Au2AgSn4 (R-3m) was studied in r²SCAN, where its lattice constant a equals 4.550 Å, its lattice constant c equals 28.16 Å, its density equals 9.639 g/cm³, its mean distance to the nearest neighbour equals 2.827 Å and its shortest distance between two atoms equals 2.773 Å.

Within r²SCAN, Ta substituting for Ti in TiAl7 (P2/m) (1 in 4) is found to have a lattice constant a of 4.926 Å, a lattice constant b of 2.859 Å, a lattice constant c of 9.216 Å, a mean distance from the doped site to its 12 nearest neighbours of 2.831 Å and a change in volume per atom of 0.164 %.